DFT results

r²SCAN+U, with HSE06's ε∞ gives Rh11VO18 in P3 an ω$_{max}$(Γ) with LO–TO splitting of 655 cm^-1.
r2SCAN predicts that CsRb$_{3}$Ir$_{4}$Ta$_{4}$O$_{24}$ in #25 has a rigidity modulus of 75 GPa and a Young's modulus (Y) of 184 GPa.
r2SCAN predicts that TeI$_{2}$ in #58 has a rigidity modulus of 6 GPa and a Young's modulus (Y) of 15 GPa.
r²SCAN+rVV10 predicts that the (201) face of (NO)(BF$_{4}$) in #62 has a surface formation energy of 0.29 J m-2.
r2SCAN gives Zn$_{2}$HfZrN$_{4}$ in #26 a total magnetic moment per atom of 0.00 μB/atom.
r2SCAN predicts that the chalcopyrite ZnSiSb$_{2}$(116) surface has a surface formation energy of 0.63 J m-2.
r²SCAN+D4 predicts that Sb2Se in P-3m1 has a rigidity modulus of 21 GPa and a Young's modulus (Y) of 52 GPa.
r2SCAN gives LiZrSe$_{2}$ in #164 an E$_{form}$ of -1.55 eV per atom.
HSEsol gives Cd$_{4}$Se$_{3}$S in #31 an E$_{form}$ of -0.73 eV per atom.
r2SCAN predicts that LaAg$_{4}$Cd$_{7}$ in #88 has a rigidity modulus of 16 GPa and a Young's modulus (Y) of 45 GPa.
r²SCAN+rVV10 gives Tb$_{2}$MnO$_{4}$(PO$_{4}$) in #119 an E$_{form}$ of -3.03 eV per atom.
r2SCAN predicts that the GdAgTi$_{2}$O$_{6}$(010) surface in #31 has a surface formation energy of 0.96 J m-2.